Simulation summary

Compound, System, Method, Remark, O K-edge absorption cross section at the 1st of 3 peaks [Mb], "σ_peak (O K-edge, 2nd of 3 peaks) [Mb]", Maximum cross-section of the 3rd of 3 peaks in the O K-edge absorption spectrum [Mb]
low-density a-InGaZnO4 model with ρ = 4.75 g·cm⁻³, "O atom (of a hydroxyl; neighbours In at 2.23 Å (which has 5 O), In at 2.26 Å (5 O), Zn at 2.37 Å (4 O); H at 0.966 Å; 0.97 Å from the defect) at interstitial H (charge +1; as a hydroxyl; nearest metals In at 2.7 Å, In at 2.8 Å, Zn at 2.9 Å, In at 3.2 Å and In at 3.6 Å), spectrum broadened by 1 eV, photon energies calibrated using the experimental ZnO peak", LAK with a full core hole on r²SCAN geometries, not checked against measurements; a learned potential made the glass; includes a lasting rearrangement of the glass, 1.57, 0.67, 0.70